t-Hf0.5Zr0.5O2:Dy (P42/nmc) with 18.8% Dy on the cation sublattice and 4.69% charge-compensating V_O on the O sublattice, stress-free, Hf13Zr13Dy6O61 SQS supercell, one configuration; r2SCAN+rVV10 (remark: the tetragonal cell is distorted, and is tetragonal only on average; nearer to cubic than to tetragonal); volume per cation: 33.89 Å3
pair of neutral Nb and Bi atoms in vacuum, classical trajectories on the repulsive branch of the lowest potential curve found, at the stated c.m. energy; scalar-relativistic ωB97M-V (remark: not checked against measurements); σ_MT(E = 100 eV): 5.90 Å²; σ_MT(E = 300 eV): 3.73 Å²; σ_MT(E = 1000 eV): 2.11 Å²; σ_MT(E = 3000 eV): 1.17 Å²
sphalerite (ZnS), Ge dopant on a Zn site, ground-state structure at each charge state q; r²SCAN (remark: not checked against measurements); relaxation volume of the defect with charge 0: 14.4 Å3; slope of the defect formation energy versus biaxial strain in the (001) plane (tensile positive) for charge state 0: -57 meV/%; strain derivative of the defect formation energy under uniaxial tension along [110], charge state 0: -29 meV/%
Rh (Fm-3m), freestanding (100) thin film (t = 0.76 nm), 4 layers of atoms, upper face decorated with ordered hydrogen adatoms (6.9 nm⁻²), J ∥ [011], T = 300 K; PBEsol on rescaled r2SCAN geometries (remark: not checked against measurements; functionals differ widely on its moments); ballistic electrical conductance per unit transverse length: 18.3 G₀/nm; Sharvin conductance per unit area: 1.88 ×10¹⁵ S/m²; ballistic conductance per unit area normalised by its bulk value: 0.808; σ/σ_bulk in the constant relaxation time approximation with τ = τ_bulk: 0.485; ballistic conductance relative to the clean film along the same crystal direction: 0.771
gaseous Sn(C12H26N2) (C12H26N2 has SMILES CC([N-]C(C)(C)C)C(C)[N-]C(C)(C)C), from the crystal with space group P21/c, 8 formula units per primitive cell; rev-vdW-DF2; permanent electric dipole moment (μ): 0.35 D; average Sn-N bond distance: 2.075 Å
gaseous InMe2(OH2), name: aquadimethylindium; ωB97X-D3(BJ); zero-point vibrational energy: 2.558 eV
the a fault with a vector of about [0.44 -0.38 0.5], which began as the Al-rich antiphase boundary on (2 1 0) with displacement vector 1/2[1 -1 1] in CsCl-type RhAl; r²SCAN (remark: it slid to another displacement vector as it relaxed); largest-hole radius (distance to nearest atomic nucleus): 1.75 Å
P at an interstitial site in the Σ3(111)[1-10] symmetric tilt grain boundary of bcc W, 30-site bicrystal (narrowest width 4.5 Å, GBs 14 Å apart) with one P per 0.17 nm² of GB, stretched normal to the GB plane at 0 K with the lateral cell vectors frozen; r²SCAN (remark: not checked against measurements; the boundary with P rearranged before its highest stress); ideal tensile strength change Δσ_max/σ_max(clean GB): -51.4 %
In-Zn-O in the amorphous phase (In:Zn at. ratio 1:3), O atom (bonded to 1 In and 3 Zn; 3.26 Å from the defect) at an O vacancy holding one H (charge -1; as H on metal; the missing O was bonded to 1 In and 3 Zn; nearest metals Zn at 1.5 Å, Zn at 1.8 Å, In at 2.0 Å, Zn at 2.5 Å and Zn at 3.1 Å); r²SCAN (remark: such values missed their lab check; a learned potential made the glass; it may ionize in a larger cell; metals trap two of the electrons, and in HSE06 such forms are almost never as stable as charge +1; the sign means little, as η is near 1); ¹⁷O NMR quadrupolar coupling parameter C_Q: 3.11 MHz; asymmetry parameter of the nuclear quadrupole interaction: 0.92
Cu2O(100) with 5.6 bridging OH per nm² (a model of copper's native oxide), reaction Hf(NMe2)4 → Hf(NMe2)3* + NMe2* (Hf(NMe2)4 = tetrakis(dimethylamido)hafnium) at a full inhibitor layer of ethanol (bound by EtOH + OH* → C2H5O* + H2O; 5.6 per nm²), less one molecule per cell,, 1.43 nm² cell; HSE06-D3(BJ)//r2SCAN+rVV10 (remark: not checked against measurements; other bonds change too); reaction energy from the separated reactants to the adsorbed products: 0.79 eV
amorphous indium gallium zinc oxide (In:Ga:Zn = 2:1:1 in atomic ratio) with interstitial hydrogen; HSE (remark: a learned potential made the glass; not checked against measurements; the RPA puts such levels lower in energy; some of its traps are shallow in r2SCAN, and may ionise in a larger cell); spread (1σ) of the +1/-1 defect transition level over sites: 0.29 eV; SD of the (+1/-1) CTL over sites, with any downhill hop taken in both charge states: 0.29 eV
ScAl7N8 (Cm), As on N's site, an ordered alloy, on the 2a site with 4 Al neighbours at a mean 1.94 Å; HSE (remark: the host's gap may be too narrow); (2+/1+) defect level above the top of the valence band: 0.61 eV; (2+/1+) defect level below the bottom of the conduction band: 4.76 eV; (1+/0) defect level above the top of the valence band: 1.35 eV; (1+/0) defect level below the bottom of the conduction band: 4.03 eV